{"compound": "the gas-phase reaction Zr(MeCp)(NEtMe)3 → Zr(MeCp)(NEtMe)2 + NEtMe", "method": "r²SCAN-D4//PBE0-D3(BJ)", "remark": "not checked against measurements", "bond dissociation enthalpy at 298 K [kJ mol⁻¹]": 321.3}
{"compound": "gas-phase reaction MnI3 → MnI2 + I", "method": "ωB97M(2)//PBE0-D3(BJ)", "bond dissociation enthalpy at 298 K [kJ mol⁻¹]": 72.9}